BEEF-vdW predicts that beta-krypton difluoride (P42/mnm, No. 136) (1 GPa) has a calculated smallest valence-to-conduction band gap at the same k-point of 2.823 eV.
DFT (PBEsol) predicts that BaPbSe2 (R-3m) has a calculated smallest valence-to-conduction band gap at the same k-point of 1.489 eV.
HSE06 hybrid DFT predicts that Sn2CN4 (Aea2, No. 41) (uniaxial strain ∥ [001]: +1.2%) has a calculated smallest valence-to-conduction band gap at the same k-point of 2.945 eV.
DFT (PBEsol) predicts that scandium molybdenum nitride (ScMoN3) (Ama2, No. 40) has a calculated smallest valence-to-conduction band gap at the same k-point of 1.245 eV.
r2SCANh predicts that magnesium gallium oxide (Mg3Ga2O6) (R3m, No. 160) has a calculated smallest valence-to-conduction band gap at the same k-point of 4.199 eV.
r2SCAN meta-GGA gives Rb2SeCl4IBr (I4mm) a calculated smallest valence-to-conduction band gap at the same k-point of 2.290 eV.
HSE06 hybrid DFT predicts that LaAgSSe (R-3m) has a calculated smallest valence-to-conduction band gap at the same k-point of 2.586 eV and a hole effective mass mh* harmonically averaged over directions of 0.915 m₀.
M05 gives Zn2NF (I41/amd) a calculated smallest valence-to-conduction band gap at the same k-point of 2.827 eV.
r2SCAN-L predicts that beta-beryllium oxide (+1% strain along the [001] axis, no transverse cell relaxation) has a calculated smallest valence-to-conduction band gap at the same k-point of 7.562 eV. In experiments on unstrained BeO (P63mc), the band gap is 10.6 eV.
DD-r2SCANH predicts that SrHOBr (P63mc) has a calculated smallest valence-to-conduction band gap at the same k-point of 7.506 eV.
HSE06 hybrid DFT gives Au2AlBSe4 (I-4) a calculated smallest valence-to-conduction band gap at the same k-point of 1.301 eV.
DD-RSH-CAM predicts that beryllium cadmium zinc selenide (BeCdZn2Se4) (Cm, No. 8) has a calculated smallest valence-to-conduction band gap at the same k-point of 2.855 eV.
DFT-LDA gives Na3In3SeS5 (P31m, No. 157) (2 GPa) a calculated smallest valence-to-conduction band gap at the same k-point of 1.717 eV.
HSE06+D3 predicts that fluorine (C2/m, No. 12) has a calculated smallest valence-to-conduction band gap at the same k-point of 6.150 eV.
HSE12s predicts that In3AlPSb3 (Amm2, No. 38) (fixed In3AlAsSb3 cell) has a calculated smallest valence-to-conduction band gap at the same k-point of 0.350 eV.
r2SCANh gives In3Ga2P4Sb (Cm, No. 8) a calculated smallest valence-to-conduction band gap at the same k-point of 1.339 eV.